Simulation summary

## boron monophosphide, two-dimensional crystal
WC results
mean in-plane Young's modulus of the sheet: 128.7 N/m

## ZnSnN2 [P-4m2]
PBE+D3 results
shear modulus (Hill average): 65.78 GPa
Young's modulus (Hill average): 168.6 GPa
elastic constant C11: 250.5 GPa
elastic constant C12: 47.54 GPa
elastic constant C13: 99.68 GPa
elastic constant C33: 165.4 GPa

## AgCrSSe [R3m, no. 160], pressurized to 3 GPa
PBE results
net magnetic moment: 0.75 μB/atom

## Nb₃WS₄Se₄, two-dimensional crystal, +2% in-plane uniaxial strain perpendicular to the shortest lattice vector
PET-OMat-S (machine-learned potential) results
energy relative to the unstrained cell: 2.764 meV/atom
uniaxial stress, positive in tension: 1.384 N/m